HfN₂Ti in P4/mmm, -1.5% biaxial strain in the (001) plane / PET-OMat-S (machine-learned potential) / E_strained − E_unstrained: 9.246 meV per atom / mean in-plane stress (negative in compression): -9.515 GPa
AlN₃Sc₂ in Immm, +0.5% uniaxial strain along [001] / DFT (PBE) / E_strained − E_unstrained: 0.301 meV per atom / uniaxial stress (tension positive): 1.960 GPa
ClInO, sheet, +1.2% biaxial strain in its plane / DFT (PBE) / E_strained − E_unstrained: 2.423 meV per atom / average in-plane stress σ2D (+ tensile, − compressive): 1.369 N/m
CuZr in Cm, -1.2% biaxial strain in the (100) plane / EAM (force field) (remark: doubtful: it relaxed to a cell whose proportions differ from the given one's by over 8%) / E_strained − E_unstrained: 2.403 meV per atom / mean in-plane stress (negative in compression): -1.724 GPa
Ni2AsBr in P-4m2, +3.6% uniaxial strain along [100] / WC / E_strained − E_unstrained: 5.015 meV per atom / uniaxial stress (tension positive): 2.619 GPa
C₃Si₂Ti in P3m1, +3% uniaxial strain along [0001], other dimensions held / PET-OMat-S (machine-learned potential) / E_strained − E_unstrained: 11.96 meV per atom / uniaxial stress (tension positive): 11.06 GPa
Ga₂NiPt in P4/mmm, +2.4% biaxial strain in the (001) plane, other dimensions held / DFT (PBEsol) (remark: doubtful) / E_strained − E_unstrained: 15.03 meV per atom
Ge₃N₈SiSn₂ in Cm, -1.2% uniaxial strain along [001] / DFT (PBEsol) / E_strained − E_unstrained: 1.840 meV per atom / uniaxial stress (tension positive): -4.430 GPa
Ga₃InSe₄ in P3m1, -1.5% uniaxial strain along [11-20] / PET-OMat-S+D3(BJ) (machine-learned potential) / E_strained − E_unstrained: 1.475 meV per atom / uniaxial stress (tension positive): -1.207 GPa
P₂S₆Zr in Fdd2, -1.2% biaxial strain in the (100) plane / PET-MAD-S 1.6 (machine-learned potential) / E_strained − E_unstrained: 0.966 meV per atom / mean in-plane stress (negative in compression): -0.464 GPa
In₂N₄ScY in Cm, +2% biaxial strain in the (100) plane, other dimensions held / DFT-LDA / E_strained − E_unstrained: 13.76 meV per atom / mean in-plane stress (negative in compression): 8.480 GPa
Al₄HgNi in R3̄m, -3% biaxial strain in the (0001) plane, other dimensions held / MACE-MPA-0 (machine-learned potential) / E_strained − E_unstrained: 21.13 meV per atom / mean in-plane stress (negative in compression): -6.875 GPa